Simulation summary

Q: What does our DFT code (r²SCAN) give for GaAs grown at 900 °C (anion share 0.7) with Be at a doping level of 10^20 cm⁻³?
A: The base-10 logarithm of the hole concentration per cm³ is 20.00, the acceptor ionization energy is 0.0202 eV, the base-10 logarithm of the equilibrium solubility in cm⁻³ is 20.64 and the solute supersaturation Δμ is -0.378 eV.

Task: estimate the HSE06 defect energies with mass action result for WS2 grown at 575 °C (anion share 0.7) with Nb at a doping level of 10^18.15 cm⁻³.
Answer: base-10 logarithm of the hole concentration per cm³ 17.16, base-10 logarithm of the equilibrium solubility in cm⁻³ 20.30 and solute supersaturation Δμ -0.703 eV

Q: What does our DFT code (r²SCAN) give for GaAs grown at 900 °C (anion share 0.5) with Zn at a doping level of 10^18.65 cm⁻³?
A: The base-10 logarithm of the hole concentration per cm³ is 18.65, the acceptor ionization energy is 0.0222 eV and the solute supersaturation Δμ is -1.04 eV.

Q: What does VASP (PBEsol with hybrid band edges) give for MoS2 grown at 700 °C (anion share 0.1) with Ta at a doping level of 10^19 cm⁻³?
A: The base-10 logarithm of the hole concentration per cm³ is 17.72, the acceptor ionization energy is 0.190 eV and the solute supersaturation Δμ is -0.600 eV.

Q: What does our DFT code (r²SCAN) give for 4H-SiC, doped with 10^17.5 cm⁻³ Al, grown at 1800 °C with anion share 0.5 and 10^−1 bar of hydrogen, annealed at 1200 °C (remark: hydrogen from H2 or its compound with the anion, whichever gives it the lower chemical potential)?
A: The base-10 logarithm of the hole concentration per cm³ is 17.09, the acceptor ionization energy is 0.160 eV, the log10 of the compensating charge density in cm⁻³ is 12.59, the base-10 logarithm of the equilibrium solubility in cm⁻³ is 20.21 and the solute supersaturation Δμ is -1.74 eV.

Task: estimate the DFT code (r²SCAN) result for MoS2 incorporating 30% WS2 and 10^20.7 tantalum atoms per cm³, grown at 800 °C with anion share 0.75 under a hydrogen pressure of 10^−4 bar and subsequently heat-treated at 675 °C (remark: hydrogen from H2 or its compound with the anion, whichever gives it the lower chemical potential).
Answer: base-10 logarithm of the hole concentration per cm³ 20.70, acceptor ionization energy 0.102 eV and solute supersaturation Δμ 0.0272 eV

Task: estimate the VASP (PBEsol with hybrid band edges) result for SnSe grown at 700 °C (anion share 1) with Na at a doping level of 10^18.85 cm⁻³.
Answer: base-10 logarithm of the hole concentration per cm³ 19.77, log10 of the compensating charge density in cm⁻³ 15.96 and solute supersaturation Δμ -0.487 eV

Task: estimate the VASP (PBEsol) result for B-doped diamond (C) grown at 1300 °C with a dopant concentration of 10^19 cm⁻³.
Answer: base-10 logarithm of the hole concentration per cm³ 17.73, acceptor ionization energy 0.253 eV and solute supersaturation Δμ -0.492 eV

Task: estimate the HSE (33% exact exchange) defect energies in mass action result for GaSb grown at 700 °C (anion share 0.75) with Zn at a doping level of 10^20.62 cm⁻³.
Answer: base-10 logarithm of the hole concentration per cm³ 20.58

Task: estimate the VASP (PBEsol with hybrid band edges) result for GaAs incorporating 8% GaSb and 10^18.2 zinc atoms per cm³, grown at 500 °C with anion share 0.6 under a hydrogen pressure of 10^−1 bar and subsequently heat-treated at 400 °C.
Answer: base-10 logarithm of the hole concentration per cm³ 18.17, log10 of the compensating charge density in cm⁻³ 13.07 and solute supersaturation Δμ -0.385 eV

Q: What does our DFT code (r²SCAN) give for ZnTe doped with arsenic (10^18 cm⁻³) and aluminum (10^18.5 cm⁻³) at a growth temperature of 1000 °C and an anion share of 0.66?
A: The base-10 logarithm of the hole concentration per cm³ is 18.88, the acceptor ionization energy is 0.0447 eV, the base-10 logarithm of the equilibrium solubility in cm⁻³ is 20.05 and the solute supersaturation Δμ is -0.515 eV.

Q: What does VASP (PBEsol with hybrid band edges) give for CuInSe2 grown at 850 °C (anion share 1, Cu share 1) with Mg at a doping level of 10^19 cm⁻³?
A: The base-10 logarithm of the hole concentration per cm³ is 17.72, the acceptor ionization energy is 0.0386 eV and the solute supersaturation Δμ is -0.587 eV.